Q: What does GGA-PBE give for the LaIrP (1 1 0) surface (I4₁md)?
A: The surface energy γ is 1.02 J/m^2.

Task: estimate the HSE06, with the vacuum from r2SCAN+rVV10 result for the (011̄2) surface plane of AlAsO₄ (aluminium arsenate) (R32).
Answer: IP (HSE06) 10.45 eV and electron affinity (EA) from the HSE06 hybrid functional 5.21 eV

Task: estimate the r²SCAN result for MgAu₈ (C2/m).
Answer: formation energy per atom -0.17 eV per atom

Task: estimate the r2SCAN+rVV10 result for Cu₂Sn (P6₃/mmc).
Answer: V/N 15.4 Å³ per atom

Task: estimate the HSE result for HgSnF₆ (R3̄).
Answer: computed band gap 4.51 eV

Q: What does r2SCAN+rVV10 give for CsZr₂TeS₃ (I4/mmm)?
A: The net magnetization is 0.00 μB/atom.

Q: What does r2SCAN+rVV10 give for CsSrSb (P4/nmm)?
A: The net magnetization is 0.00 μB/atom.

Task: estimate the r²SCAN result for TlZr₂BBr₂ (P3̄m1).
Answer: theoretical density 6.62 g/cc, atomization energy per atom 4.79 eV per atom and density of states at the Fermi energy 0.373 per eV per atom